L12 AgCu3 [Pm-3m]
functional: GGA-PBEsol
density of states within about 0.2 eV of the Fermi level: 0.307 states/eV per atom

Hf<sub>3</sub>Ir<sub>2</sub>RhAl<sub>3</sub> [P-62m], (10-10) face, 12.4 Å thick film
functional: r2SCAN+rVV10
density of states within about 0.2 eV of the Fermi level: 0.592 states/eV per atom

ErAg2In [Fm-3m]
functional: HSEsol
density of states within about 0.2 eV of the Fermi level: 0.279 states/eV per atom
spin polarisation near the Fermi level: -4.31 %
largest spin moment on one atom: 3.041 μB

GaAl<sub>2</sub>PAs<sub>2</sub> [Immm]
functional: DFT-LDA
density of states within about 0.2 eV of the Fermi level: 0.431 states/eV per atom